Simulation summary

[r2SCAN with HSE06 band edges] SrSc2S4 (Pnma, No. 62), sulfur monovacancy (V_S), 4c position, (x, y, z) = (0.38, 0.25, 0.53) (remark: further charges may be stable): transition level above valence band (+2/+1) = 2.21 eV, transition level below conduction band (+2/+1) = 0.12 eV, transition level above valence band (+1/0) = 2.30 eV, transition level below conduction band (+1/0) = 0.03 eV
[r2SCAN with HSE06 band edges] scheelite-type LaAsO4, zirconium substitutional on lanthanum (Zr_La) (remark: further charges may be stable): transition level above valence band (+1/-1) = 3.99 eV, transition level below conduction band (+1/-1) = 2.29 eV
[r2SCAN] AgTaS3 (Cmcm, No. 63), neutral tantalum monovacancy (V_Ta), Ta-rich: defect formation energy = 6.3 eV
[PBE0] HfO2 (Pca21), F on O's site next to Sr on Hf's site (remark: the host may rearrange around F_O–Sr_Hf(+2); the host may rearrange around F_O–Sr_Hf(+1)): transition level above valence band (+2/+1) = 0.91 eV
[r2SCAN+rVV10] Zn2TeSe (I-42d), (110) surface, ending in Zn over TeSe: tensile surface stress averaged over directions = 0.4 N/m
[r2SCAN] CaCu3O4 (Pm-3n, No. 223), (110) face, a half layer of CuO2 termination above Cu, from the bulk band edges: ionization energy = 5.7 eV
[r2SCAN+rVV10 with HSE06 band edges] KNdS2 (R-3m, No. 166), promethium substitutional on neodymium (Pm_Nd), at the allowed chemical potentials that minimize its formation energy: formation energy with Fermi level in mid gap = -0.02 eV
[r2SCAN] BaPd2SbP (I4/mmm), (101) surface, ending in Ba over P: work function = 2.9 eV
[r2SCAN+rVV10 with HSE06 band edges] Cu2CdGeTe2Se2 (C2, No. 5), cadmium monovacancy (V_Cd), at the allowed chemical potentials that minimize its formation energy: formation energy with Fermi level at valence band top (charge 0) = 1.38 eV, formation energy with Fermi level at valence band top (charge -1) = 1.42 eV, formation energy with Fermi level at valence band top (charge -2) = 1.57 eV
[r2SCAN with HSE06 band edges] CuInSeS (Cc, No. 9), sulfur-on-selenium antisite defect (S_Se), at the allowed chemical potentials that minimize its formation energy: formation energy with Fermi level in mid gap = 0.05 eV
[r2SCAN] BaCa2MgSi2O8 (P-3, No. 147), (01-11) face, a half layer of BaCa2 termination above O, from the bulk band edges: electron affinity = -1.6 eV
[r2SCAN with HSE06 band edges] Sr3Ga4O9 (P-1, No. 2), fluorine substitutional on oxygen (F_O), 2i site at (0.29, 0.24, 0.2), under the growth conditions most favorable for the defect: formation energy with Fermi level at valence band top (charge +1) = -2.42 eV, formation energy with Fermi level at valence band top (charge -1) = 5.15 eV
[HSE06] ordered Hf0.5Zr0.5O2 (Pc, No. 7), complex formed by a lanthanum substitutional on hafnium and a lanthanum substitutional on hafnium (La_Hf–La_Hf), atomically ordered alloy (remark: La_Hf–La_Hf(-2) can rearrange into a lower defect; La_Hf–La_Hf can rearrange into a lower defect; shallow levels aren't counted): lowest stable charge = -2 e
[HSE06] GaN, As_i migration, singly negative (remark: In r2SCAN a form with the displaced host atom further from the guest, or the host further rearranged, lies up to 0.3 eV below the lowest compact form; In earlier runs, with structures that HSE06 relaxed itself, its barrier was 1.95 eV, so r2SCAN's may not suit this or the later methods; this method missed its lab check): migration barrier (within the (0 0 1) plane) = 1.85 eV
[r2SCAN] Ruddlesden-Popper SrLa2Al2O7, (101) face, a half layer of Sr termination above O: surface energy = 1.4 J/m2
[HSE06] alpha-Zn2V2O7, lithium substitutional on zinc (Li_Zn): transition level above valence band (+1/-1) = 0.75 eV, transition level below conduction band (+1/-1) = 3.28 eV
[r2SCAN with HSE06 band edges] K3NaTh2O6 (C2/c), Ho on Na's site (remark: further charges may be stable): emission width at 300 K (hole capture at charge +1) = 0.59 eV
[r2SCAN] TiAuAl (P6_3/mmc, No. 194), Al_Au + Au_Al antisite pair, charge: 0: energy to exchange two nearby atoms = 0.74 eV
[DD-RSH-CAM] ReO3-type UO3, tantalum substitutional on uranium (Ta_U) (remark: The perfect crystal gains by a distortion that a defect or a carrier set off in another calculation, so it is probably unstable at 0 K, and these numbers are for the undistorted form): transition level above valence band (0/-1) = 3.91 eV, transition level below conduction band (0/-1) = 0.62 eV
[r2SCAN+rVV10] RhSbBr6 (C2, No. 5): layer electron affinity = 4.80 eV, layer thickness between outermost nuclei = 3.00 Å, layer spacing in the crystal = 6.15 Å, shortest contact between layers = 3.74 Å
[HSE06] cubic Y2O3 (Ia-3, No. 206), complex formed by a hafnium substitutional on yttrium and a nitrogen substitutional on oxygen (Hf_Y–N_O): transition level above valence band (+3/+1) = 1.43 eV, transition level below conduction band (+3/+1) = 4.23 eV, transition level above valence band (+1/0) = 2.05 eV, transition level below conduction band (+1/0) = 3.61 eV, transition level above valence band (0/-1) = 5.44 eV, transition level below conduction band (0/-1) = 0.22 eV
[HSE06] ZnBeTe2 (I-42d, No. 122), (101) face, a half layer of Te termination above Zn, from the bulk band edges: ionization energy = 6.1 eV
[r2SCAN with HSE06 band edges] Mg3WN4 (Pmn2_1, No. 31), magnesium self-interstitial (Mg_i): unpaired electrons (charge +2) = 0.00, unpaired electrons (charge +1) = 1, unpaired electrons (charge 0) = 0.00
[HSE06] Si, complex formed by a nitrogen interstitial and a nitrogen interstitial (N_i–N_i): binding energy (positive if they attract) (Fermi level at the valence band's top) = 3.00 eV, binding energy (positive if they attract) (Fermi level at mid-gap) = 4.00 eV, binding energy (positive if they attract) (Fermi level at the conduction band's bottom) = 3.44 eV, binding energy (positive if they attract) (between neutral defects) = 4.00 eV